GGA-PBEsol predicts that the Al adatom on CuAl(100) (C2/m, Al/Cu termination) (ideal truncation of the bulk, most favorable termination, lattice angle β = 125°) (remark: not checked against measurements; this ideal face wouldn't be stable in equilibrium) has an effective formation energy at 300 °C relative to the stoichiometric bulk crystal of 0.32 eV.
r2SCAN+rVV10 gives polar orthorhombic (Pca21) Hf0.5Zr0.5O2 with Ce on 6.25% of the cation sites ((111) film at -3% biaxial strain, one quasi-random Hf15Zr15Ce2O64 cell, uniform polarization reversal through the tetragonal structure) (remark: not checked against measurements) a ΔE$_{sw}$ (switching barrier) of 40.4 meV per formula unit, a reaction energy of polarization switching, E$_{final}$ − E$_{initial}$, without dopant rearrangement of 11.9 meV per formula unit, a spontaneous polarization P$_s$ (half the switched charge along c) of 57.4 μC/cm2 and a projection of the spontaneous electric polarisation onto the film normal of 34.7 μC/cm2.
r2SCAN-D4//ωB97X-D3(BJ) predicts that the gas-phase dissociative electron attachment e⁻ + TeMe(SMe) → TeMe + SMe⁻ (remark: not checked against measurements) has a thermochemical threshold at 0 K of 0.39 eV.
scalar-relativistic CCSD(T) gives an isolated neutral O–Na atom pair (lowest-energy state found, with respect to the isolated atoms) (remark: not checked against measurements) an interaction energy at a separation of 0.07 Å of 11404.9 eV, an interaction energy at a separation of 0.1 Å of 6769.2 eV, an interaction energy at a separation of 0.125 Å of 4747.1 eV, an interaction energy at a separation of 0.15 Å of 3497.7 eV, an interaction energy at a separation of 0.2 Å of 2115.5 eV and an interaction energy at a separation of 0.25 Å of 1389.1 eV.
r2SCAN+rVV10 predicts that a gain peak (mostly the antisymmetric Si-O stretch of O bonded to two Si) in the infrared difference spectrum (after less before, reacting groups only, field normal to the surface, 20 cm-1 line width) of the step O-H* + SiMe3(NMe2) → O-SiMe3* + HNMe2 on dehydrated surface of amorphous SiO$_2$ with strained, exposed silicon sites and free OH groups at 1.4 nm⁻² (1.5 nm² surface cell) (remark: not checked against measurements; one small patch, and a learned potential made the glass; the product may have lower forms) has an IR intensity increase ΔI per cell, as one line of the same peak height of 140 km/mol.
ωB97M-V//ωB97X-D3(BJ) gives the gas-phase dissociation MoOCl(NMe2) → MoOCl + NMe2 (remark: not checked against measurements; a ground state's spin is unsure) a bond dissociation energy at 0 K of 3.31 eV.
scalar-relativistic r2SCAN gives an isolated neutral Sr–La atom pair (lowest electronic state found, unrestricted calculation) a number of spin-up minus spin-down electrons with the atoms 0.8 Å apart of 1, a number of spin-up minus spin-down electrons with the atoms 0.9 Å apart of 3, a number of spin-up minus spin-down electrons with the atoms 1 Å apart of 3, a number of spin-up minus spin-down electrons with the atoms 1.1 Å apart of 3, a number of spin-up minus spin-down electrons with the atoms 1.2 Å apart of 1 and a number of spin-up minus spin-down electrons with the atoms 1.3 Å apart of 5.
transition-state theory on optB88-vdW//r2SCAN+rVV10 gives RuO4 adsorbed on a full inhibitor layer of 1,2,4-triazole (bound by triazole → C2H3N3*; 3.8 per nm²) on clean (0001) facet of Ru (surface cell area 1.57 nm²) (remark: not checked against measurements; with estimated vibrations) an Arrhenius E$_{des}$ for intact molecular desorption at 250 °C of 2.41 eV, a log10 of the rate coefficient for molecular desorption in s⁻¹ at 150 °C of -11.6, a log10 of the rate coefficient for molecular desorption in s⁻¹ at 250 °C of -6.0 and a log10 of the rate coefficient for molecular desorption in s⁻¹ at 350 °C of -2.3.
PBEsol on rescaled r2SCAN geometries predicts that a pair of substitutional Cl and P atoms on the Cu sublattice of Cu in #225 (supercell size: 108 sites) (remark: not checked against measurements; the two sharing one site, which wasn't tried, may be lower; only an order of magnitude, with no vibrational entropy) has a log₁₀ K$_{pair}$ at 100 °C (dilute-limit equilibrium ratio of pair concentration to the product of isolated-solute concentrations, all per host atom) of 3.3 and a log₁₀ K$_{pair}$ at 400 °C (dilute-limit equilibrium ratio of pair concentration to the product of isolated-solute concentrations, all per host atom) of 2.4.
ωB97M(2)//PBE0-D3(BJ) predicts that the gas-phase reaction [BMe2F]2 → 2 BMe2F (remark: not checked against measurements; the dimer is a loose pair) has an enthalpy of dissociation at 298 K of 10.6 kJ/mol.
r2SCAN+rVV10//rev-vdW-DF2 gives the reaction CH3CH(CH3)NCHCHNC(CH)CH3* → CH3C(CH)NCHCHNC(CH3)CH3* + H* on Al/Ni-terminated NiAl(110) (remark: the same calculation in rev-vdW-DF2 missed its lab check) an activation barrier relative to the adsorbed reactant of 1.01 eV.
r2SCAN+rVV10 predicts that one Co atom on a free-standing octahedral (1T) ZrS$_2$ monolayer missing one S atom from its upper face (adatom arriving from the upper side, at its relaxed position) (remark: the spin state depends on the k-mesh) has a Hirshfeld magnetic moment of Co of 1.99 Bohr magnetons and a spin moment of the whole cell (N↑ − N↓) of 3 Bohr magnetons.
GGA-PBEsol gives a 6-atom Co cluster on monolayer WSe2 (unreacted with the surface) (remark: the same calculation in r2SCAN+rVV10 missed its lab check; rests on an intact structure that is metastable against reacting with the surface) an energy of the heaped or upright form less the flat-lying form of -2.20 eV.
HSE gives B$_\text{C}$-F$_\text{C}$ in 4H-SiC in #186 (4H polytype, charge +1, spin 1/2, on the quasi-cubic site of C and the quasi-cubic site of C, about C1 symmetry, nucleus: Si with 2 C at 1.83 to 1.84 Å and 1 B at 1.87 Å, 3.42 Å from the atom with the most spin) (remark: this charge is never the stable one; the isotropic part lacks core polarization) an isotropic part of the ²⁹Si hyperfine tensor of -34.6 MHz and a ²⁹Si anisotropic hyperfine parameter b (with A∥ = a + 2b) of -17.3 MHz.
GGA-PBEsol gives Mo1 Sn2 in #180 (crystal structure from r2SCAN) a mean Fermi velocity v$_F$ of 3.15 ×10⁵ m/s.
LAK on r2SCAN geometries gives an O atom (bonded to 2 In and 1 Ga; to 3 In and 1 Ga without the defect; 3.11 Å from the defect) at an O vacancy (charge 0; the missing O was bonded to 2 In and 1 Ga; nearest metals In at 1.7 Å, In at 1.8 Å, Ga at 2.4 Å, Ga at 3.5 Å and In at 3.7 Å) in amorphous phase of InGaZnO$_4$ (270 K/ps quench) (remark: such values missed their lab check; a learned potential made the glass; includes a lasting rearrangement of the glass) a NQCC C_Q for ¹⁷O of 3.91 MHz.
r2SCAN+rVV10 predicts that a surface Mo atom (bonded to O and 10 Mo, and to C of the adsorbate; 1.0 Å below the adsorbate-free surface's top heavy atom) beside intact adsorbed Mo(CO)6 on Mo(110), with half a layer of O in threefold hollows (2×1) (coverage 0.89 per nm²) (remark: at best metastable, as a reacted form is lower) has a bonded Mo–O distance of 2.11 Å, a shortest Mo–Mo bond length of 2.65 Å, a max. Mo-Mo bond distance of 3.29 Å and a surface–adsorbate Mo–C bond length of 2.02 Å.
LC-ωPBE-D3(BJ)/SMD//B3LYP-D4 gives oxidation by aqueous peracetic acid (PAA) of the Si-H bond in silicon modeled as a SiH$_2$(SiH$_3$)-H cluster (stepwise oxidation mechanism, 3 additional explicit waters, etchant concentration 1 mol/L) (remark: this method missed its lab check; the change with temperature is unreliable) a lg(k/s⁻¹) per bond from Eyring theory at 80 °C and c(etchant) = 1 mol/L of -12.2.
r2SCAN+rVV10 gives monoclinic (P21/c) Hf0.5Zr0.5O2 with La on 6.25% of the cation sites, Ti on 3.12% of the cation sites and compensating vacancies on 1.56% of the O sites (stress-free, one quasi-random Zr15Hf14La2TiO63 cell) (remark: not checked against measurements) a ⟨ε$_∞$⟩ of 4.75.
ωB97M-V//ωB97X-D3(BJ) predicts that e + TaCl$_3$ → Cl + TaCl$_2$+ + 2e (dissociative ionization, gas phase) (remark: not checked against measurements; a ground state's spin is unsure; spin-contaminated) has a thermochemical threshold at 0 K of 12.68 eV.
LDA predicts that a parallel bilayer of MoS2 midway between AbA BcB and AbA CaC stacking (under a vertical pressure of 0.5 GPa, sites lettered from the bottom, anions in capitals) (remark: not checked against measurements) has a relative enthalpy ΔH with respect to AbA BcB stacking of 23.35 meV per unit cell and an interlayer separation measured between the facing planes of atoms of 2.977 Å.
DD-RSH-CAM gives the point defect Mo$_\text{Al}$ in ordered In$_{0.75}$Al$_{0.25}$As in #215 (ordered alloy) a minimum Mo–As interatomic distance in charge state 0 of 2.52 Å and a displacement of Mo from the lattice site in charge state 0 of 0.14 Å.
LDA gives cation-deficient wurtzite ZnO with 2.08% of cation sites vacant to compensate In on 4.17% of cation sites (fully relaxed, single Zn$_{45}$In$_2$O$_{48}$ SQS) (remark: the same calculation in r2SCAN+rVV10 missed its lab check; the gap is narrow, which makes responses unsure) an ε∞ (E ⊥ c) of 5.23 and an ε$_∞$,∥ of 5.24.
r²SCAN gives an O atom (bonded to 1 In and 3 Zn; 3.73 Å from the defect) at interstitial H (charge +1; as a hydroxyl; nearest metals Ga at 2.3 Å, Ga at 2.3 Å, Zn at 2.7 Å, In at 2.8 Å and Zn at 3.0 Å) in amorphous In-Ga-Zn oxide (In:Ga:Zn = 2:1:2) (remark: not checked against measurements; a learned potential made the glass; without the cell's charged background, about 0.2 eV higher per unit of positive charge; with the core hole its sign may differ) an O 1s XPS binding energy shift (initial-state approximation) referenced to the mean of all O sites in the defect-free film of -0.37 eV and an O 1s binding energy shift in the initial-state approximation, relative to the same atom without the defect of 0.14 eV.